Calculated properties

We ran r2SCAN+D3(BJ)-ATM on MoSi2-type Ti<sub>2</sub>Pd and found that its N(E) within ~0.4 eV of E<sub>F</sub> is 0.678 states/eV per atom.
When a sheet of SrCaI4 [P2/m] (2 layers) is calculated with r2SCAN+D3(BJ), the electron affinity χ is 2.73 eV.